DFT results

clean niobium (110) surface, reaction NH3 → NH2* + H* (dissociative adsorption), surface cell area 1.23 nm² by r2SCAN+rVV10 → difference in zero-point energy between the transition state and the adsorbed state -0.21 eV, ΔE$_{ZPE}$ of the TS with respect to the separated reactants -0.13 eV, ZPE correction to the adsorption energy of the unreacted adsorbed state 0.09 eV, ZPE(product) − ZPE(separated reactants) -0.11 eV
α-cristobalite SiO2(101) with 4.9 single silanols per nm², after adding 2.5 HCl per nm², one impact of a neutral 25 eV Ar atom, incident along the normal, on a line that passes 1.64 Å from O 0.3 Å below the top and 1.97 Å from H at the top, slab at 0 K, at the moment of the greatest force on the projectile by PBEsol on r2SCAN geometries (remark: not checked against measurements; one trajectory, not a mean) → potential energy relative to the slab at rest and the projectile at infinity 12.79 eV
the reaction SiH3CH3* → CH3* + SiH3* on Si-terminated CoSi2(111) precovered with 5.4 Co per nm², 1.12 nm² cell by r2SCAN+rVV10//rev-vdW-DF2 (remark: the same calculation in rev-vdW-DF2 missed its lab check on clean surfaces' barriers; may include the slab's own magnetism; only an estimate, as no saddle converged) → E$_a$,app (from the gas-phase reactant) -1.19 eV
CH adsorbed on the Si-terminated Mo$_3$Si(110) surface precovered with 17.7 Si atoms/nm², 1.35 nm² surface supercell by RPBE//rev-vdW-DF2 (remark: the same calculation in rev-vdW-DF2 missed its lab check on clean surfaces; the surface itself rearranges; an adsorbed state may be short-lived; the search may have missed a lower arrangement of the layer) → reaction energy of formation from gaseous CH$_4$ and gaseous H$_2$ 1.14 eV, coverage-induced change in adsorption energy from the clean surface (positive if weaker) -0.53 eV
GeTe (space group R3m), polar rhombohedral structure, in tension along [2-1-10], other stresses relaxed by DFT (r2SCAN) (remark: past the first instability in r2SCAN) → minimum eigenvalue of the acoustic tensor at 5% tensile strain -18.8 GPa, minimum eigenvalue of the acoustic tensor at 10% tensile strain -243.2 GPa, minimum eigenvalue of the acoustic tensor at 17.5% tensile strain -61.8 GPa
the reaction Al(EtCp)(CH3)* → Al(CH3)* + (EtCp)* on Al-terminated Ni2Al3(10-11) by harmonic transition-state theory on rev-vdW-DF2 (remark: this method missed its lab check on barriers; an adsorbate's ring lies on the surface, and has nearly left its metal) → log10 k$_f$(200 °C) in s⁻¹ 11.4, log10 k$_f$(300 °C) in s⁻¹ 11.6, log10 k$_f$(400 °C) in s⁻¹ 11.8
In$_2$O$_3$ glass, reaction In-O + H2S → In-SH + H-O of one molecule with one In-O bond, for one 2.1 Å bond chosen as representative, with 5 O around the In under attack and 4 In around the leaving O, at 99°, 106° and 126° to the bond by rev-vdW-DF2 on r2SCAN+rVV10 geometries (remark: not checked against measurements; a learned potential made the glass; other bonds change too; the search is unsure in glasses with a metal; includes a lasting rearrangement of the glass) → insertion energy of the intact molecule from the gas phase to a site beside the bond in the empty glass 3.88 eV
bare (010) β-Ga$_2$O$_3$, C atom (in C4H10Al; bonded to 2 H, C and Al, and to Ga of the surface) of reacted AlEt3 (split into C4H10Al (on Ga and O) and C2H5 (on Ga)), 0.73 nm⁻² coverage by HSE06 ΔSCF on r2SCAN+rVV10 geometries (remark: not checked against measurements; the surface is metastable, as it has a lower form; other products may be lower) → C 1s binding energy minus that of C with bonds to 2 H, C and Al in triethylaluminium vapour 1.25 eV
reaction AlH(dmap)* → Al(dmap)* + H* on Al/Cu-terminated θ-CuAl2(101), dmap: 1-dimethylamino-2-propoxide by rev-vdW-DF2 → Al–H distance in the transition state, breaking bond 2.25 Å, magnitude of the TS imaginary frequency with the slab atoms held fixed 250 1/cm, q$_{Bader}$(ads) at the TS -0.23 e, ZPE difference between transition state and initial state -0.06 eV
rutile SnO2 (space group P42/mnm), Y on Sn's site, charge +1, spin 1, about C2v symmetry, nucleus: O with 2 Sn at 2.04 Å and 1 Y at 2.18 Å, 3.01 Å from the atom with the most spin, mean of 2 alike by hybrid DFT (HSE06) → Fermi contact hyperfine coupling a$_{iso}$ of ¹⁷O -2.53 MHz, axial component of the ¹⁷O hyperfine tensor, (A∥ − A$_{iso}$)/2 -1.91 MHz, spin density integrated over the atom's Voronoi cell 0.029 electrons, site-projected net spin of s character (PAW sphere) 0.001 electrons, l = 1 component of the spin population in the atom's PAW sphere 0.027 electrons
reaction Rh(C2H4)2(Cp)* + O* → Rh(C2H4)2* + cyclo[CH(O)CHCHCHCH]* on Rh(111) precovered with 5.1 O per nm², 1.57 nm² surface supercell by rev-vdW-DF2 (remark: this method missed its lab check on clean surfaces' barriers; only an estimate, as no saddle converged; the clean surface's cell may differ in width; the clean surface's value is doubtful; it binds differently on the clean surface) → transition-state destabilization relative to the clean surface, both energies referenced to the gas (positive = less stable) 1.35 eV
Si$_4$O$_5$N$_2$ glass, reaction Si-N + HBr → Si-Br + H-N of one molecule with one Si-N bond, single 1.62 Å bond picked for low TS energy, attacked Si 4-fold coordinated by N, leaving N 2-fold coordinated by Si, bond angle at that N 142° by r2SCAN+rVV10 (remark: this method missed its lab check on reaction energies; a learned potential made the glass; the attacked bond doesn't fully break) → change in Gibbs free energy on reaction at 1 bar per gaseous species and 25 °C -0.09 eV, change in Gibbs free energy on reaction at 1 bar per gaseous species and 400 °C 0.52 eV, change in Gibbs free energy on reaction at 1 bar per gaseous species and 900 °C 1.31 eV
CH$_2$ on CH$_3$/Ru(10$\bar{1}$5) at a precoverage of 7.4 CH$_3$/nm², 1.35 nm² surface supercell by optB88-vdW//rev-vdW-DF2 (remark: the same calculation in rev-vdW-DF2 missed its lab check on clean surfaces) → reaction energy of formation from gaseous CH$_4$ and gaseous H$_2$ 0.99 eV, coverage-induced change in adsorption energy from the clean surface (positive if weaker) 0.53 eV
bare (001) surface of C54-TiSi$_2$, Mo atom (in Cl2MoO; bonded to O and 2 Cl, and to 2 Si and 2 Ti of the surface) of reacted MoOCl4 (split into Cl2Mo (on Si and Ti), O (on Si and Ti) and 2 × Cl (on Ti)), 0.64 nm⁻² coverage by r2SCAN ΔSCF on r2SCAN+rVV10 geometries (remark: not checked against measurements; the thin slab distorts; the surface is metastable, as it has a lower form; other products may be lower; less sure for a transition metal in a compound) → ΔBE(Mo 3d5/2) vs. Mo bonded to O and 4 Cl in MoOCl$_4$(g) (adsorbate-free surface work function added) -8.65 eV, initial-state part of the Mo 3d5/2 shift (relative to Mo bonded to O and 4 Cl in gaseous MoOCl4, after adding the adsorbate-free surface's work function) -5.28 eV, final-state (screening) part of the Mo 3d5/2 shift (relative to Mo bonded to O and 4 Cl in gaseous MoOCl4, after adding the adsorbate-free surface's work function) -3.37 eV
the reaction Al(CH3)I* → AlI* + CH3* on Al-terminated D023-ZrAl3(110) by harmonic transition-state theory on r2SCAN+rVV10//rev-vdW-DF2 (remark: the same calculation in rev-vdW-DF2 missed its lab check on barriers) → log10 k$_f$(200 °C) in s⁻¹ 8.2, log10 k$_f$(300 °C) in s⁻¹ 8.9, log10 k$_f$(400 °C) in s⁻¹ 9.4, log₁₀(k_−1/s⁻¹), reverse step, per site with θ = 1 for each reacting adsorbate, T = 300 °C 11.7
shorted metal-ferroelectric-metal structure of Pca2_1 HfO$_2$(001) with C-terminated TaC(111) as top and bottom electrodes, 8 cation planes thick, rock-salt TaC strained to fit the film, single domain, polarization counted from cubic fluorite by PBEsol on r2SCAN+rVV10 geometries (remark: not checked against measurements; an electrode reconstructed; an interface reacted) → internal electric field along the film normal (positive along the polarization) 4.8 MV/cm
O interstitial in low-density amorphous InGaZnO$_4$ (4.75 g/cm³), site stable as a peroxide at charge 0, O coordinated by Zn (1.96 Å) and Ga (2.13 Å), its partner O by Zn (2.02 Å) and In (2.16 Å), with E$_F$ at the CBM and the chemical potential taken from ½O$_2$ by HSE06 (relaxed in HSE06) (remark: a learned potential made the glass; not checked against measurements, and a related check on crystals missed; one site in one model; a lower form of another sort isn't counted) → formation energy in charge state -1 -0.21 eV
Cl abstraction from adsorbed SiCl$_3$N(C(CH$_3$)(NCH(CH$_3$)$_2$))(CH(CH$_3$)$_2$) to give adsorbed SiCl$_2$N(C(CH$_3$)(NCH(CH$_3$)$_2$))(CH(CH$_3$)$_2$) and adsorbed Cl on the Ni/Si-terminated NiSi(010) surface (axes b < a < c) by harmonic transition-state theory on r2SCAN+rVV10//rev-vdW-DF2 (remark: the same calculation in rev-vdW-DF2 missed its lab check on barriers; a lower, chelated state may have been missed) → log10 k$_f$(200 °C) in s⁻¹ 5.7, log10 k$_f$(300 °C) in s⁻¹ 6.9, log10 k$_f$(400 °C) in s⁻¹ 7.7
Cl:Si$_{0.5}$Ge$_{0.5}$(100)-2×1 with one terminal Cl on each of the two atoms of every dimer, one impact of a neutral 15 eV Ar atom, incident normally, aim point 0.1 Å from the uppermost atom, Cl, path passing Cl 2.0 Å above the top at 0.10 Å and Ge at the top at 0.75 Å, slab at 0 K by r2SCAN molecular dynamics (remark: one trajectory, not a mean) → kinetic energy of the remaining atoms at the end of the simulation (540 fs) 4.27 eV, ΔE$_{pot}$(t$_{end}$ = 540 fs) 6.44 eV, dissipated energy E$_{diss}$ from damping that mimics the surrounding solid (end of run, 540 fs) 3.21 eV
amorphous Al$_2$O$_3$ surface with OH at an areal density of 7.2 nm⁻², F atom (bonded to Cl; one of 2 alike) of intact adsorbed ClF3, 0.90 nm⁻² coverage by r2SCAN ΔSCF on r2SCAN+rVV10 geometries (remark: not checked against measurements; one small patch, and a learned potential made the glass; the surface is metastable, as it has a lower form; at best metastable, as a reacted form is lower) → initial-state effect on the fluorine 1s binding-energy shift with respect to F bound to Cl in gas-phase ClF$_3$, an average over 2 such atoms -0.87 eV
SiH$_2$Cl$_2$ on clean Ni(100), associative (non-dissociative) adsorption at 1.04 nm⁻² by rev-vdW-DF2 (remark: at best metastable, as a reacted form is lower in r2SCAN+rVV10) → shortest bond from adsorbate Cl to surface Ni 2.50 Å
Al$_2$Te$_3$ bilayer (α-In$_2$Se$_3$ type) with the upper layer fourfold side down on the lower layer fourfold side up, sliding from AcBbA BcCaB to AcBbA CaAbC, site letters run upward through the stack, cations lowercase and anions uppercase by r2SCAN+rVV10 (remark: not checked against measurements) → formation energy of a shear domain wall within the FK model 0.708 eV/nm, tensile DW energy (FK model) 1.229 eV/nm, width of a tensile stacking boundary according to the Frenkel-Kontorova model 7.90 nm
clean hexagonal La$_2$O$_3$(0001), O atom (in CHO2; bonded to C, and to La of the surface; accepting an H bond from O) of reacted HCOOH (split into CHO2 (on La) and H (on O)), 0.83 nm⁻² coverage by r2SCAN ΔSCF on r2SCAN+rVV10 geometries (remark: its lab check passed, but had no case like this; the substrate's O line converged slowly; other products may be lower; a little less sure, as it converged slowly) → O 1s binding energy shift relative to the substrate peak 3.26 eV, final-state term of ΔE$_B$(O 1s) relative to the substrate peak 1.64 eV
cubic FLi (space group Fm$\bar{3}$m), [100] tensile deformation with full transverse and shear relaxation by RPBE (remark: not checked against measurements; in r2SCAN an instability sets in before the peak) → engineering tensile strain at peak stress 15 %